InAlSn2 (space group P4/mmm)
functional: DFT (r2SCAN)
enthalpy of formation: 0.20 eV atom⁻¹

YAlO2S (space group P4mm)
functional: DFT (PBEsol)
enthalpy of formation: -2.87 eV atom⁻¹

V8Pt (space group I4/mmm)
functional: DFT (PBEsol)
enthalpy of formation: -0.21 eV atom⁻¹

Sr2CuAl (space group R3m)
functional: DFT (LDA)
remark: doubtful: it includes the strain energy of another functional's geometry
enthalpy of formation: -0.10 eV atom⁻¹

ordered LiBa0.5Ca0.5Sb (space group P-3m1)
functional: optB88-vdW
enthalpy of formation: -1.08 eV atom⁻¹

AgNb2B6 (space group P6/mmm)
functional: DFT (PBEsol)
enthalpy of formation: -0.26 eV atom⁻¹

CsLaPbF6 (space group P3)
functional: hybrid DFT (HSE06)
enthalpy of formation: -3.36 eV atom⁻¹

Hf2PtSe2S2Te2 (space group Cm)
functional: PET-MAD-S 1.6+D3(BJ) (machine-learned potential)
enthalpy of formation: -1.06 eV atom⁻¹

LiH4WNS4 (space group I-4)
functional: optPBE-vdW
enthalpy of formation: -0.63 eV atom⁻¹

Na5H4Cl (space group Immm)
functional: hybrid DFT (HSE06)
enthalpy of formation: -0.53 eV atom⁻¹

TiCu2Ir (space group Pmm2)
functional: DFT (PBEsol)
enthalpy of formation: -0.31 eV atom⁻¹

Sn3Cd2HgTe6 (space group P3m1)
functional: hybrid DFT (HSE06)
enthalpy of formation: -0.24 eV atom⁻¹